Calculated properties

Calculations on Ge4SSe2Te (space group Pm, #6) (Pm atomic arrangement with 67% mixed pairs) with r2SCAN+rVV10 yield an energy relative to the Pm ordering with 44% unlike pairs of -0.686 meV per atom.

With BLYP, we obtain for In2PAs (space group Pm, #6) (Pm atomic arrangement with 56% mixed pairs) (remark: doubtful: it includes the strain energy of another functional's geometry) an energy relative to the Pm ordering with 44% unlike pairs of -1.706 meV per atom.